DFT results

[r2SCAN] NiCu6Zn (P4/mmm): density ρ = 9.13 g/cm3, decomposition energy (negative if stable) = 12 meV per atom, cohesive energy = 3.74 eV/atom, density of states at the Fermi level = 0.28 per eV per atom
[r2SCAN+U] CrTiSbO₆ (P4₂nm): shear modulus μ = 115 GPa, Young's modulus E = 294 GPa